DFT results

* ordered YSe₀.₅S₀.₅ (space group R3m, no. 160): DFT (r2SCAN) (remark: without LO-TO splitting) ω_max(Γ) 315 cm⁻¹
* Hg₃As₂I₂ (space group C2/m, no. 12): r2SCAN+D3(BJ) (remark: without LO-TO splitting) ω_max(Γ) 227 cm⁻¹